DFT results

non-spin-polarized r2SCAN+rVV10//rev-vdW-DF2 in VASP gives CH₃NC(CH₃)NC* + O* -> CH₂NC(CH₃)NC* + OH* on Rh (111) (remark: the same calculation in rev-vdW-DF2 missed its lab check; these minima needn't be the lowest) an intrinsic forward barrier from the minimum immediately before the transition state of 1.315 eV and a reverse activation energy relative to the adjacent product-side local minimum of 1.272 eV.